DFT results

We ran LAK on r²SCAN geometries on an In atom (bonded to 5 O and 1 H; to 6 O without the defect; 2.15 Å from the defect) at an O vacancy holding one H (charge +1; as H on metal; the missing O was bonded to 1 In and 2 Ga; nearest metals Ga at 1.7 Å, In at 2.2 Å, Ga at 2.5 Å, Zn at 3.0 Å and Ga at 3.5 Å) in amorphous InGaZnO4 of low density (5.53 g/cm³) (remark: such values missed their lab check, which had only other elements; a learned potential made the glass) and found that its ¹¹⁵In NQCC (C_Q) is 218 MHz.